| Formula | Symmetry | Case | Theory | Remark | Result |
|---|---|---|---|---|---|
| S segregated at the Σ5 (210)[001] symmetric tilt grain boundary in fcc Cu | - | replacing Cu at the most open boundary site, coverage of one solute atom per 0.86 nm² | DFT (r2SCAN) | this method missed its lab check | E_seg vs. substitutional solute in bulk Cu (E_seg < 0: segregation favored) -0.43 eV |
| sublimation Ga2(NEt2)2(tBu)2H2(s) → Ga2(NEt2)2(tBu)2H2(g) | - | molecular solid, P21/c, 2 f.u. per primitive cell | r²SCAN-D4//rev-vdW-DF2 | the same calculation in rev-vdW-DF2 missed its lab check on differences between like compounds | static sublimation energy without vibrational contributions 106.2 kJ mol⁻¹; enthalpy of sublimation at 298 K, estimated as the static sublimation energy minus 2RT 101.2 kJ mol⁻¹; dispersion component (D4) of the static energy of sublimation 75.9 kJ mol⁻¹ |
| a free-standing (110) film of 8 cation layers cut from monoclinic (P21/c) ZrO2 | - | with 3 × (O replaced by NH) on each face per 39 Å² cell | one-shot HSE06 on r²SCAN+rVV10 orbitals and geometries | not checked against measurements; sensitive to the arrangement of H; the k-mesh can miss a band edge | average bulk-based EA of the two surfaces 0.84 eV |
| reaction Si2* → 2 Si* on Ru/Si-terminated CsCl-type RuSi(110) | - | - | r²SCAN+rVV10//rev-vdW-DF2 | the same calculation in rev-vdW-DF2 missed its lab check | Ea from the adsorbed reactant 0.97 eV |
| reaction Al(Cp)* → Al* + (Cp)* on Al/Ni-terminated NiAl(110) | - | - | RPBE//rev-vdW-DF2 | this method puts whole depositions too far uphill | ΔEr (each adsorbed species calculated separately) 1.91 eV |
| bare Mo(110) | - | W atom (in F5W; bonded to 5 F, and to 2 Mo of the surface) of the adsorbed product of the step WF6 → WF5* + F*, coverage 0.89 per nm² | r²SCAN+rVV10 | the product may have lower forms | shortest W–F bond length 1.91 Å; maximum W–F bond length 1.98 Å; shortest W–Mo_surf bond distance 2.64 Å; longest W–Mo(surf) bond length 2.65 Å; vertical offset Δz from the highest non-H atom of the pre-adsorption surface 2.1 Å |
| amorphous InGaZnO4 generated with a cooling rate of 270 K/ps | - | Zn atom (bonded to 4 O at 1.93 to 2.12 Å), pristine structure from quench run 6 | LAK on r²SCAN geometries | such values missed their lab check; a learned potential made the glass | ⁶⁷Zn NMR quadrupolar coupling parameter C_Q 25.3 MHz |
| V_O with added F near the a-HfO2/a-SiO2 interface | - | in the amorphous HfO2, 0.3 Å away from interface 1 | TASK | one site in one model; a metastable level in HSE06; the same calculation in HSE06 missed its lab check | E(0/-1) − EV, with EV of amorphous HfO2 1.99 eV |
| a-SiBCN containing 8 at.% H (Si28B24N54C8H10 cell) | - | reaction Si-C + H2O → Si-OH + H-C of one molecule with one Si-C bond, attack on Si bonded to 3 N and 1 C, cleaving one 1.93 Å bond to C that carries 2 B and 2 Si, at 95°, 112° and 129° to that bond, site chosen for low TS energy | r²SCAN on r²SCAN+rVV10 geometries | the same calculation in r2SCAN+rVV10 missed its lab check on reaction energies; the glass is a bond-switching model; this glass's gap and easiest reactions may be those of defects | energy of reaction from the separated gas molecule and glass, negative when energetically favored -1.14 eV |
| NiCl···SiH3Cl product complex formed by gas-phase abstraction from NiCl2 by SiH3 | - | calculated as a doublet | PBE0-D3(BJ)//ωB97X-D3(BJ) | not checked against measurements | ΔH(298 K) relative to separated reactants -205.8 kJ mol⁻¹ |
| monoclinic β-Ga2O3 (C2/m) with 2.5% of the Ga atoms replaced by Zr (9.5×10²⁰ cm⁻³) | - | neutral impurity under periodic boundary conditions, site surrounded by 6 O, cell held at the undoped r2SCAN lattice, without spin-orbit coupling | LAK on r²SCAN geometries | not checked against measurements | VBM shift upon doping, with host-core alignment -0.040 eV; remaining spectral weight at the top of the valence band 96 %; Zr character of the VBM 0.0 %; CBM shift upon doping, with host-core alignment 0.045 eV; Bloch character retained by the conduction band edge 97 %; zirconium character of the conduction band edge 0.6 % |
| gaseous InBr3(C2H4)⁻ | - | doublet, anion of: tribromo(ethylene)indium | ωB97X-D3(BJ) | - | largest Br-In-C2H4 angle 128 degrees |
| hcp Co | P63/mmc | Ga on Co's site | DFT (PBEsol) | the same calculation in RPBE missed its lab check | lowest principal value of the force dipole tensor (positive when it dilates the crystal) 3.1 eV; intermediate eigenvalue of the elastic dipole tensor (positive for lattice expansion) 3.1 eV; highest principal component of the elastic dipole tensor, P_max (positive for expansion of the host) 3.6 eV |
| the product complex of the gas-phase protolysis Pt(CH3)2(cod) + HCOOH → Pt(HCOO)(CH3)(cod) + CH4 | - | singlet; cod: 1,5-cyclooctadiene | PBE0-D3(BJ)//ωB97X-D3(BJ) | not checked against measurements | ΔH(298 K) relative to separated reactants -71.0 kJ mol⁻¹ |
| gaseous PH | - | - | PBE0-D3(BJ) | - | R(P-H), central atom-ligand 1.427 Å; IAO partial charge of the central P atom -0.02 e; atoms-in-molecules (AIM) charge of the central P atom 0.52 e |
| free pair of neutral nickel and indium atoms | - | lowest-energy state found, with respect to the isolated atoms | scalar-relativistic PBE0 | not checked against measurements | interaction energy at a separation of 0.7 Å 626.3 eV; interaction energy at a separation of 0.8 Å 381.0 eV; interaction energy at a separation of 0.9 Å 240.0 eV; interaction energy at a separation of 1 Å 152.9 eV; interaction energy at a separation of 1.1 Å 97.66 eV; interaction energy at a separation of 1.2 Å 61.94 eV |
| In-Ga-Zn oxide (amorphous, 1:1:2 metal atomic ratio) | - | O atom (neighbours Ga at 1.84 Å (which has 4 O), Ga at 1.89 Å (5 O), Zn at 1.92 Å (5 O)), melt-quench model no. 2, without defects, 1 eV smearing, energy calibration from the experimental ZnO peak position | r²SCAN with a full core hole | not checked against measurements; a learned potential made the glass | O K-edge absorption cross section at the 1st of 3 peaks 1.04 Mb; maximum cross-section σ_max of O K-edge absorption peak 2 of 3 1.25 Mb; absolute height of the 3rd of 3 oxygen K-edge absorption peaks 0.37 Mb |
| α-quartz silicon(IV) oxide | - | H at an interstitial site adjacent to a C-for-O substitution (H(i)–C(O)), charge 0, spin 1/2, about C1 symmetry, nucleus: O with 2 Si at 1.61 to 1.62 Å, 2.8 Å from the atom with the most spin | hybrid DFT (HSE06) | - | ¹⁷O Fermi contact term -6.60 MHz; b(¹⁷O) in A∥ = a + 2b -2.69 MHz; ¹⁷O quadrupole coupling constant -5.06 MHz; EFG asymmetry parameter η 0.24; spin density integrated over the atom's Voronoi cell 0.016 electrons; Ns↑ − Ns↓ in the atom's PAW sphere 0.001 electrons |
| gas-phase reaction Ru(iPr-amd)2(CO)2 → Ru(iPr-amd)2(CO) + CO | - | iPr-amd: N,N'-diisopropylacetamidinato | r²SCAN-D4//PBE0-D3(BJ) | this method missed its lab check | bond dissociation energy at 298 K (as an enthalpy) 220.3 kJ mol⁻¹ |
| intermediate in the aqueous oxidation of the Si-H bond of Si-H at a corner of a ten-atom cage cut from silicon and capped with H, as on a (111) face (a cluster model of silicon) by H2O2 | - | 3 further explicit waters, etchant at 1 mol/L, multistep oxidation; at this point: adduct | B3LYP-D4/C-PCM | - | internuclear distance of the scissile Si–H bond to the leaving group 1.499 Å; Si–O distance to the incoming group 2.012 Å; angle between the newly bound group and the leaving group at the reaction center 85 deg |
| (2×2)-O_fcc/Ir(111) at θ_O = 0.25 | - | O atom (bonded to H and C, and to Ir of the surface) of intact adsorbed hexafluoroacetylacetone (enol), areal coverage of 0.98 per square nanometer | r²SCAN on r²SCAN+rVV10 geometries | a bond of the surface opens | ground-state Bader charge of O -1.09 e; net Bader charge of the core-ionized oxygen atom, core-hole charge included -0.76 e; increase in the adsorbate's Bader electron population with the core hole (an overestimate of the charge transfer) 0.58 |
| HfO2:Al (6.25 cat%) in the monoclinic P21/c phase with compensating V_O on 1.56% of sites | - | 0% biaxial strain relative to the polar phase's (001) plane, lowest-energy orientation for this phase, one Hf30Al2O63 SQS cell | HSE06 on r²SCAN+rVV10 geometries | not checked against measurements | computed band-gap energy (counting any defect levels) 5.71 eV |
| the gas-phase reaction CH3CH(CH3)NCHCHNH → CH3CHNCHCHNH + CH3 | - | - | r²SCAN-D4//PBE0-D3(BJ) | - | molar reaction enthalpy at 298 K 252.1 kJ mol⁻¹ |
| gas-phase ion-pair formation e⁻ + BMeI → BMe⁺ + I⁻ + e⁻ | - | - | ωB97M-V//ωB97X-D3(BJ) | not checked against measurements | reaction threshold energy from thermochemistry at 0 K 8.14 eV |